{"formula": "gaseous InF2(OH)", "case": "name: difluoro(hydroxo)indium", "xc": "binary-encounter-Bethe (BEB) theory on Hartree-Fock orbitals with an ωB97M-V threshold", "remark": "not checked against measurements", "electron-impact ionization rate coefficient (Maxwellian electrons, kT = 2 eV) [m³/s]": 3e-17, "electron-impact ionization rate coefficient (Maxwellian electrons, kT = 3 eV) [m³/s]": 4.1e-16, "electron-impact ionization rate coefficient (Maxwellian electrons, kT = 5 eV) [m³/s]": 4.1e-15, "electron-impact ionization rate coefficient (Maxwellian electrons, kT = 10 eV) [m³/s]": 3e-14}
{"formula": "Ni-doped Σ5 (310)[001] symmetric tilt grain boundary in fcc Rh", "case": "number of solute atoms per unit GB area = 1.09 nm⁻²", "xc": "RPBE", "remark": "the same calculation in r2SCAN missed its lab check", "segregation energy from its most stable site in bulk Rh (negative if bound) (most stable site) [eV]": -0.17}
{"formula": "SiC (polytype 3C, space group F-43m, dopant Sb, C-site dopant occupancy 3.12%, concentration 1.5×10²¹ cm⁻³)", "case": "periodic neutral impurities, r2SCAN lattice of the undoped host, spin-orbit coupling neglected", "xc": "r2SCAN", "remark": "not checked against measurements", "dopant scattering potential for electrons (rms matrix element times cell volume, between states 1.44 Å⁻¹ apart and 0.00 eV from the band edge) [eV Å³]": 130}
{"formula": "C solute occupying an interstice in the Σ3 (111)/[1-10] symmetric tilt GB of bcc Mo", "case": "carbon at an areal density of one atom per 0.17 nm² of interface, tensile loading normal to the interface at 0 K, no transverse strain allowed, 30-site bicrystal with a minimum width of 4.5 Å and interfaces 14 Å apart", "xc": "PBEsol", "remark": "not checked against measurements; the boundary with C gave way in part first, so it may depend much on the loading steps; too small to tell from the scatter between runs", "change in the ideal tensile strength from the clean boundary's [%]": 4.0}
{"formula": "vacancy-compensated Mg-doped Pca2₁ ZrO2, Mg on 6.25% of cation sites and vacancies on 3.12% of O sites", "case": "(111)-oriented film at 0% biaxial strain, single Zr30Mg2O62 special quasirandom structure", "xc": "PBEsol", "remark": "not checked against measurements", "lattice constant a [Å]": 5.221, "lattice constant b [Å]": 5.036, "lattice constant c [Å]": 5.091}
{"formula": "superlattice of alternating (001) layers of anatase TiO2 and HfO2", "case": "3 cation planes alternating with 1, C2 cell under zero external stress", "xc": "r2SCAN+rVV10", "remark": "not checked against measurements; its symmetry isn't settled", "effective coordination number of Hf": 5.7, "largest displacement of Hf from its ideal site [Å]": 0.00, "largest displacement of O from its ideal site [Å]": 0.17}
{"formula": "transition state in the aqueous oxidation of the Ge-H bond of Ge(GeH3)2(SiH3)-H (a cluster model of SiGe) by peracetic acid", "case": "3 further explicit waters, etchant at 1 mol/L, one-step oxidation; at this point: Ge-O forms, H-O forms, Ge-H breaks and O-O breaks", "xc": "ωB97M-V/SMD//B3LYP-D4", "remark": "probably too high, as this functional overestimates saddles with a long O-O bond", "Ge-H Wiberg bond order (bond to the leaving group)": 0.69, "intrinsic atomic orbital charge on the central Ge [e]": 0.01, "intrinsic atomic orbital charge on the leaving H [e]": 0.02, "Ge-O Wiberg bond order (forming bond)": 0.11}
{"formula": "the first transition state in the aqueous cleavage of the Zn-O bond of Zn(OH)(H2O)2-OZn(OH)(H2O)2 (a cluster model of an oxide of In, Ga, Zn or Sn, such as IGZO or ITO) by Cl⁻", "case": "3 further explicit waters, etchant at 1 mol/L, a path on which the metal first binds the new group; at this point: Zn-Cl forms", "xc": "ωB97M-V/SMD//B3LYP-D4", "Zn-O Wiberg bond order (bond to the leaving group)": 0.17, "intrinsic atomic orbital charge on the central Zn [e]": 1.53, "intrinsic atomic orbital charge on the leaving O [e]": -1.09, "Zn-Cl Wiberg bond order (forming bond)": 0.05}
{"formula": "gas-phase dissociative ionization e⁻ + GaHMeCl → GaHMe⁺ + Cl + 2 e⁻", "xc": "ωB97M-V//ωB97X-D3(BJ)", "remark": "not checked against measurements", "thermochemical threshold energy at 0 K [eV]": 11.03}
{"formula": "NbC (niobium carbide)", "sg": "Fm-3m", "case": "interstitial molybdenum diffusion", "xc": "RPBE on r2SCAN geometries", "remark": "not checked against measurements; the ideal crystal is unstable in this method", "migration barrier (in all three dimensions) [eV]": 0.30, "solution energy at the highest saddle (against bulk Mo) [eV]": 9.38}
{"formula": "second intermediate in the aqueous cleavage of the B-O bond of B(OH)2-OB(OH)2 (a cluster model of B2O3) by HF with H3O⁺", "case": "3 further explicit waters, etchant at 1 mol/L, its parts already together, associative path; at this point: adduct", "xc": "ωB97M-V/SMD//B3LYP-D4", "B-O Wiberg bond order (bond to the leaving group)": 0.57, "intrinsic atomic orbital charge on the central B [e]": 0.97, "intrinsic atomic orbital charge on the leaving O [e]": -0.64, "B-F Wiberg bond order (new bond)": 0.72}
{"formula": "a stack of amorphous Al2O3 between Ru(0001) electrodes", "case": "interface 1", "xc": "r2SCAN", "remark": "one small model of the interface; the same calculation in HSE06 failed its lab check on electron barriers", "hole barrier from the Fermi level to the oxide's VBM [eV]": 2.31}
{"formula": "wurtzite AlN with Zn on 16.7% of the cation sites and Ti on 16.7% of the cation sites", "case": "(0001) film at -1% biaxial strain, one quasi-random Al32Zn8Ti8N48 cell", "xc": "r2SCAN+rVV10", "remark": "this method missed its lab check", "optical permittivity perpendicular to c": 5.28, "optical permittivity along c": 5.58}
{"formula": "tetragonal (P42/nmc) phase of ZrO2 doped with In on 12.5% of cation sites, with 3.12% of the O sites vacant for charge compensation", "case": "zero external stress, random alloy modelled by one Zr28In4O62 SQS", "xc": "r2SCAN", "remark": "the same calculation in r2SCAN+rVV10 missed its lab check", "energy relative to the polar Pca21 phase [meV per formula unit]": -3.5}
{"formula": "tetragonal (P42/nmc) phase of HfO2 doped with Mn on 9.38% of cation sites, with 4.69% of the O sites vacant for charge compensation", "case": "zero external stress, random alloy modelled by one Hf29Mn3O61 SQS", "xc": "HSE06 on r2SCAN+rVV10 geometries", "remark": "not checked against measurements; the polar phase is strongly distorted; the tetragonal cell is distorted, and is tetragonal only on average", "highest filled level relative to the polar Pca21 phase's (aligned at the anions) [eV]": 0.08, "lowest empty level relative to the polar Pca21 phase's (aligned at the anions) [eV]": 0.27}
{"formula": "O vacancy close to the o-Hf0.5Zr0.5O2(100)/a-SiO2 heterointerface", "case": "0.7 Å into the orthorhombic Hf0.5Zr0.5O2 from interface 1, total charge 0, reaction: the O vacancy + H2 → 2 H on its cations", "xc": "HISS", "remark": "one path at one site in one model; the start was held apart, and is no minimum; the H2 is bound to the site; not checked against measurements", "energy of the initial state relative to the neutral site alone and H2 in the gas [eV]": 0.81}
{"formula": "Zr_i (intralayer) in free-standing monolayer 1T-ZrSe2", "xc": "r2SCAN+rVV10", "remark": "a shallow level, mostly set by the cell's size; depends on the cell's size; the same atoms are lower as another defect; such values missed their lab check", "transition level above valence band (+1/0) [eV]": 0.71, "transition level below conduction band (+1/0) [eV]": 0.13, "transition level relative to the vacuum level (+1/0) [eV]": -5.28}
{"formula": "amorphous Al2O3 with 7.2 OH/nm²", "case": "WF6 adsorbed on a full inhibitor layer of bis(dimethylamino)dimethylsilane (bound by SiMe2(NMe2)2 + H* → SiC4H12N* + C2H7N; 1.8 per nm²), less one molecule per cell,, 1.11 nm² periodic slab model", "xc": "r2SCAN+rVV10", "remark": "one patch of a glass that a learned potential made; the slab has a lower form", "shortest distance from the molecule's F to the surface's H [Å]": 1.91, "shortest distance from the molecule's W to the surface's O [Å]": 2.11, "height of the precursor's W above the undisturbed layer's top heavy atom [Å]": -0.2, "net Bader charge of the adsorbed molecule [e]": -0.24}
{"formula": "AlN(10-10) slab with each top Al terminated by a single OH and each top N by a single H", "case": "surface O atom (bonded to Al, and to Si of the adsorbate; level with the adsorbate-free surface's top heavy atom) beside the adsorbed product of the step O-H* + SiMe3(NMe2) → O-SiMe3* + HNMe2, surface coverage 1.08 nm⁻²", "xc": "r2SCAN+rVV10", "remark": "the surface is metastable, as it has a lower form; the product may have lower forms", "bond length O-Al [Å]": 1.72, "bond length O-Si (to the adsorbate) [Å]": 1.64}
{"formula": "first intermediate in the cleavage of the Ga–As bond of the GaAs cluster model Ga(OH)2(H2O)-AsH2 by H3PO4 in aqueous solution", "case": "no further explicit waters, etchant at 1 mol/L, a path on which the metal first binds the new group; at this point: with the bond whole and a new group other than water on the metal", "xc": "ωB97M-V/SMD//B3LYP-D4", "Ga-As Wiberg bond order (bond to the leaving group)": 1.02, "intrinsic atomic orbital charge on the central Ga [e]": 1.07, "intrinsic atomic orbital charge on the leaving As [e]": -0.07}
{"formula": "tetragonal (P42/nmc) phase of ZrO2 doped with Al on 6.25% of cation sites, with 1.56% of the O sites vacant for charge compensation", "case": "on a (001) polar-phase template at +1% epitaxial strain, in its own energetically favored orientation, one Zr30Al2O63 quasirandom configuration", "xc": "r2SCAN+rVV10", "remark": "the tetragonal cell is distorted, and is tetragonal only on average", "mean Born effective charge of Al [e]": 3.27, "mean Born effective charge of Zr [e]": 5.29, "mean Born effective charge of O [e]": -2.62}
{"formula": "gaseous W(OSi(CH3)(OSiH3)2)F5", "xc": "ωB97X-D3(BJ)", "dipole moment [D]": 3.74}
{"formula": "amorphous In-Zn-O with In:Zn = 5:1", "case": "O atom (neighbours In at 2.03 Å (which has 5 O), In at 2.08 Å (6 O), In at 2.13 Å (6 O); H at 2.20 Å; 2.2 Å from the defect) at interstitial H (charge 0; as H on metal; nearest metals In at 2.0 Å, In at 2.1 Å, Zn at 3.1 Å, In at 3.2 Å and In at 3.5 Å)", "xc": "LAK on r2SCAN geometries", "remark": "a learned potential made the glass; the structure isn't a minimum in HSE06; this form is never the stable one in HSE06", "net s spin on the atom (in its PAW sphere) [electrons]": 0.007, "net p spin on the atom (in its PAW sphere) [electrons]": 0.194}
{"formula": "CHCC* dissociation to CH* + C2* on NbSi2(10-12)-Si", "xc": "harmonic transition-state theory on RPBE//rev-vdW-DF2", "log10 of the backward rate constant in s⁻¹ (300 °C, per site at unit coverages)": 4.2}